Calculations on a shorted capacitor of polar (Pca21) Hf0.5Zr0.5O2 (001) between Mo(110) electrodes (8 cation planes thick, ordered alloy, bcc Mo strained to fit the film, abrupt single-domain model, polarization counted from cubic fluorite, with Y in place of all the outermost cations and 1/2 O removed for each outermost cation at its top interface, polarized toward the top interface) with PBEsol on r2SCAN+rVV10 geometries (remark: not checked against measurements) yield a shift in the top-electrode electron injection barrier, referenced to the stoichiometric interface of -0.46 eV. With RPBE on r2SCAN+rVV10 geometries, we obtain for a polar Pca2_1 Hf0.5Zr0.5O2(001) slab between the (110) faces of two tungsten electrodes shorted together (thickness 8 cation layers, ordered alloy, bcc-W strained to the film's in-plane lattice, single domain, abrupt interfaces, cubic fluorite as the polarization reference, top interface enriched by 1/2 O per outermost cation, polarization pointing up) (remark: not checked against measurements) a shift in the top-electrode electron injection barrier, referenced to the stoichiometric interface of -0.45 eV. With LDA on r2SCAN+rVV10 geometries, we obtain for a shorted capacitor of polar (Pca21) Hf0.5Zr0.5O2 (111) between Ru(0001) electrodes (6 cation planes thick, ordered alloy, hcp Ru strained to fit the film, abrupt single-domain model, polarization counted from cubic fluorite, with 1/2 N added for each outermost cation at its top interface, polarized toward the top interface) (remark: not checked against measurements) a shift in the top-electrode electron injection barrier, referenced to the stoichiometric interface of 0.14 eV. With PBEsol on r2SCAN+rVV10 geometries, we obtain for a shorted capacitor of tetragonal (P4mm) BaTiO3 (001) between RuO2-ended SrRuO3(001) electrodes (17 cation planes thick, ending in BaO, cubic perovskite SrRuO3 strained to fit the film, abrupt single-domain model, with Pb in place of all the outermost cations at its top interface, polarized away from the top interface) (remark: not checked against measurements; a band edge is near the Fermi level in r2SCAN+rVV10, so carriers may spill into the film; sensitive to spin in the reference capacitor) a shift in the top-electrode electron injection barrier, referenced to the stoichiometric interface of -0.12 eV. With LDA on r2SCAN+rVV10 geometries, we obtain for a wurtzite-phase Al0.67Sc0.33N(0001) layer between two platinum (111) contacts held at the same potential (8 cation planes thick, ordered alloy with zigzag chains of the rarer cation, fcc Pt strained to fit the film, abrupt single-domain model, with 1/3 H added for each outermost cation at its top interface, polarized toward the top interface) (remark: not checked against measurements) a shift in the top-electrode electron injection barrier, referenced to the stoichiometric interface of -0.07 eV.